Calculated properties

Compound, System, Theory, Remark, Result
the fcc Rh(001) / 6.9 Cl atoms per nm² / fcc Rh(001) junction, "listed from the bottom up, close-packed rows parallel", RPBE, the same calculation in r2SCAN missed its lab check; an idealized interface; the parted faces rebuild, lowest work of separation over all cuts 0.68 J m-2
Σ59 (7-13)[11-2] symmetric tilt grain boundary in CsCl-type IrAl, -, PBEsol, not checked against measurements, work of separation of the interface 3.66 J m-2
symmetric Σ25 (534) [11-2] tilt grain boundary of FCC Ir, -, r2SCAN, not checked against measurements, work of separation of the interface 4.15 J m-2
symmetric Σ25 (430) [001] tilt grain boundary of FCC Cu, -, r2SCAN, not checked against measurements; may depend on the cell's size, work of separation of the interface 3.14 J m-2
the Σ15 (5-12)[11-2] symmetric tilt grain boundary in L12 Al3Sc, -, RPBE, not checked against measurements, work of separation of the interface 1.81 J m-2
(-211) twin plane in monoclinic ZrO2, -, r2SCAN, not checked against measurements; a lower structure may exist, work of separation of the interface 1.50 J m-2
bcc Mo(110)/O (3.6 atoms/nm²)/bcc Mo(110) interface, "stack given from the bottom upwards, close-packed rows aligned", RPBE, the same calculation in r2SCAN missed its lab check; an idealized interface, lowest work of separation over all cuts 3.79 J m-2
(31-42) twin boundary in A3 Ru, -, r2SCAN, not checked against measurements, work of separation of the interface 4.89 J m-2